Calculated properties

Task: estimate the HSE result for interstitial oxygen near the interface between amorphous Al2O3 and the underlying amorphous InGaZn4O7 (6.7 Å into amorphous InGaZn4O7 from interface 1, bonded to 2 O at charge +2 and to 1 Ga + 1 In + 2 Zn at charge -2) (remark: one site in one model; the glass itself may hold the carrier; this method missed its lab check).
Answer: transition level above valence band of amorphous Al2O3 (0/-2) 1.20 eV and transition level below conduction band of amorphous Al2O3 (0/-2) 4.23 eV

Q: What does TASK give for interstitial O near the interface of amorphous Al2O3 on amorphous SiO2 (4.7 Å into the amorphous Al2O3 from interface 1, bonded to 2 Al + 1 O at charge +1, bonded to 3 Al at charge -2) (remark: one site in one model; a metastable level in HSE06; includes a wider rearrangement of the stack; not converged with the cell's size; the same calculation in HSE06 missed its lab check)?
A: The transition level above valence band of amorphous Al2O3 (0/-1) is 1.29 eV.

Q: What does HSE give for V_Ga near the Al2O3/In0.5Ga0.5As(001) interface with As termination (2.4 Å into In0.5Ga0.5As from interface 2, lower As-terminated (001) In0.5Ga0.5As against Al2O3, site bonded to 4 As) (remark: one site in one model; one charge is only metastable; the defect moves or rebonds away from this site; not converged with the cell's size; this method missed its lab check)?
A: The transition level above valence band of amorphous Al2O3 (+3/+1) is 3.51 eV, the transition level below conduction band of amorphous Al2O3 (+3/+1) is 1.93 eV, the transition level above valence band of In0.5Ga0.5As (+2/+1) is -0.74 eV, the transition level below conduction band of In0.5Ga0.5As (+2/+1) is 1.26 eV, the transition level above valence band of amorphous Al2O3 (+2/+1) is 2.84 eV and the transition level below conduction band of amorphous Al2O3 (+2/+1) is 2.60 eV.

Task: estimate the HSE result for vacant N site near the boundary between Al2O3 and Al0.25Ga0.75N(0001) (6.1-Å depth in Al0.25Ga0.75N relative to interface 2, (000-1) (N-polar) Al0.25Ga0.75N face adjoining Al2O3, bonded to 1 Al plus 3 Ga atoms) (remark: one site in one model; this method missed its lab check).
Answer: transition level above valence band of amorphous Al2O3 (+1/0) 4.32 eV, transition level below conduction band of amorphous Al2O3 (+1/0) 1.12 eV, transition level above valence band of Al0.25Ga0.75N (0/-1) 3.46 eV, transition level below conduction band of Al0.25Ga0.75N (0/-1) 0.25 eV, transition level above valence band of amorphous Al2O3 (0/-1) 4.51 eV and transition level below conduction band of amorphous Al2O3 (0/-1) 0.93 eV

Task: estimate the HSE result for a missing Ga atom near the Al2O3/Ga-terminated GaAs(001) interface (at 0.1 Å into GaAs off interface 1, the cation-terminated GaAs (001) upper face bordering Al2O3, with bonds to 2 As and 3 O) (remark: one site in one model; a metastable level; includes a wider rearrangement of the stack; not converged with the cell's size; this method missed its lab check).
Answer: transition level above valence band of amorphous Al2O3 (-1/-2) 3.63 eV, transition level below conduction band of amorphous Al2O3 (-1/-2) 1.81 eV, transition level above valence band of GaAs (-2/-3) 0.56 eV, transition level below conduction band of GaAs (-2/-3) 0.69 eV, transition level above valence band of amorphous Al2O3 (-2/-3) 3.33 eV and transition level below conduction band of amorphous Al2O3 (-2/-3) 2.11 eV